DFT results

Li2 Lu1 Se4 Y1 (P2/m) | r2SCAN+D3(BJ) | hole mass (harmonic mean over directions) 0.708 m_e
Ga1 In3 S2 Se4 (P1) | r2SCAN (remark: doubtful) | hole mass (harmonic mean over directions) 1.294 m_e
CaPdO3 (R-3) | r2SCAN (remark: doubtful) | hole mass (harmonic mean over directions) 3.763 m_e
Ba2 Mg1 O8 V2 (R-3m) | r2SCAN (remark: doubtful) | hole mass (harmonic mean over directions) 1.834 m_e
Al1 Mg1 Rh1 Zr1 (F-43m) | r2SCAN | hole mass (harmonic mean over directions) 0.795 m_e
Al3 As3 Ga2 N1 P1 (Cm) | r2SCAN+D3(BJ)-ATM | hole mass (harmonic mean over directions) 0.403 m_e | energy of mixing from Ga5NPAs3 and Al5NPAs3 in the Cm structure 45.29 meV/atom
Ga4Se3STe2 (Cm) | PBEsol | hole mass (harmonic mean over directions) 0.393 m_e | highest zone-centre vibration of the computed cell 338.9 cm⁻¹ | energy of mixing from Ga2Se2Te and Ga2S2Te in the I41md structure 0.089 meV/atom
As1 Cs1 Sr1 (P4/nmm) | PBEsol | hole mass (harmonic mean over directions) 0.919 m_e | shear modulus (Hill average) 8.34 GPa | Young's modulus (Hill average) 21.79 GPa | elastic constant C11 36.19 GPa | elastic constant C12 5.58 GPa